Simulation summary

formula, theory, remark, thermochemical threshold at 0 K [eV]
gas-phase MoOCl⁺ production via e⁻ + MoOCl(OH) → MoOCl⁺ + OH + 2e⁻, B2GP-PLYP-D3(BJ)//ωB97X-D3(BJ), not checked against measurements, 12.81